Calculated properties

In5AlAsP3Sb2 (Pm) was studied in DFT (PBEsol), where its mixing energy relative to In5AlP4Sb2 and In5AlAs4Sb2 in the Pm structure equals -0.598 meV atom⁻¹. The (100) facet of SrHN (Cmcm) (thickness t = 12.9 Å) was studied in SCAN, where its conduction band minimum below the vacuum level equals 1.17 eV. MgAg2SnTe4 (I-42m) was studied in DFT (r2SCAN), where its enthalpy of formation equals -0.38 eV atom⁻¹. The (100) facet of ordered In0.5Al0.5Sb (P-4m2) (thickness t = 20.2 Å) was studied in DFT (PBEsol), where its conduction band minimum below the vacuum level equals 4.06 eV. The (001) facet of CoRb2F4 (I4/mmm) (thickness t = 20.5 Å) was studied in DFT (PBEsol), where its density of states within about 0.2 eV of the Fermi energy equals 0.753 states/eV per atom, its spin polarisation near the Fermi level equals -100 % and its maximum spin magnetic moment on a single atom equals 2.615 μ_B. Al substituting for Si in BaSi2 (P4332) (1 in 32) was studied in DFT-LDA (remark: doubtful: it includes the strain energy of another functional's geometry), where its ΔE_sub equals 0.45 eV. Within WC, a neutral native S interstitial (S_i) in ordered La3AsSe0.5S1.5 (C2/m) (36-atom simulation cell) is found to have a density of states within about 0.4 eV of the Fermi energy of 0.406 states/eV per atom. Neutral vanadium on the Mo site in MoV5 (P-3m1) (in the vanadium-rich limit, using a cell of 36 atoms) was studied in PET-MAD-S 1.6 (machine-learned potential), where its defect formation enthalpy ΔHf equals 0.00 eV. The (0001) facet of Zn6RuCa2 (P-3m1) (thickness t = 11.6 Å) was studied in DFT (r2SCAN), where its density of states within about 0.2 eV of the Fermi energy equals 0.470 states/eV per atom. Ir5Ta (Cmmm) was studied in DFT (r2SCAN), where its volume per atom equals 14.7 Å³/atom. NbSi3C4 (Pm) was studied in GFN1-xTB (tight binding), where its density of states within about 0.4 eV of the Fermi energy equals 0.439 states/eV per atom. Zn3S2Te (Imm2) was studied in HLE17, where its calculated width of the largest electronic gap close to EF equals 1.878 eV and its calculated HOMO-LUMO energy gap ΔEHL equals 1.878 eV. Within r2SCAN+D3(BJ), a freestanding sheet of ZrBrCl (P21/m) (2L) is found to have a hole effective mass mh* harmonically averaged over directions of 0.915 m_0. Within DFT (r2SCAN), Ga2NiPtSr (P4/nmm) is found to have a density of states within about 0.4 eV of the Fermi energy of 0.496 states/eV per atom. A neutral native N interstitial (N_i) in ordered In0.125Al0.875N (Cm) (32-atom simulation cell) was studied in DFT (PBEsol) (remark: doubtful: the cell isn't fully relaxed), where its total spin magnetic moment of the cell equals 1 μ_B and its maximum spin magnetic moment on a single atom equals 0.349 μ_B. Within r2SCAN+D3(BJ)-ATM, the (010) facet of trilithium tantalate (Li3TaO4) (C2/m) (thickness t = 6.1 Å) is found to have a conduction band minimum below the vacuum level of 2.20 eV. Within DFT (PBEsol), Cu4Ag5 (P31m) is found to have a volume per atom of 14.5 Å³/atom. The (100) facet of RhW (Pmma) (thickness t = 13.2 Å) was studied in r2SCAN+rVV10 (remark: doubtful: it includes the strain energy of another functional's geometry), where its surface energy equals 2.93 J m-2. Within DFT (PBEsol), a neutral Li interstitial in K3CuC4N4 (R3c) (24-atom cell) is found to have a calculated width of the largest electronic gap close to EF of 3.081 eV and a calculated HOMO-LUMO energy gap ΔEHL of 0.184 eV. Substitutional Mo on the Ge site (Mo_Ge) in inverse Heusler CoFe2Ge (1-in-8 replacement) was studied in DFT (PBEsol), where its ΔE_sub equals 1.09 eV. Within DFT (PBEsol), the (110) facet of Sn2GaAu2 (Cmc21) (thickness t = 8.1 Å) is found to have a vacuum work function of 4.22 eV. The (110) facet of ZnCuPtTa (F-43m) (thickness t = 4.3 Å) was studied in hybrid DFT (HSE06), where its vacuum work function equals 4.54 eV. Within hybrid DFT (HSE06), the (11-20) facet of MoNbTi2C4 (R-3m) (thickness t = 4.6 Å) is found to have a vacuum work function of 4.07 eV. Neutral O at an interstitial site (O_i) in SrN6 (Fddd) (in the nitrogen-rich limit, using a cell of 56 atoms) was studied in rVV10 (remark: doubtful: it includes the strain energy of another functional's geometry), where its defect formation enthalpy ΔHf equals 0.73 eV.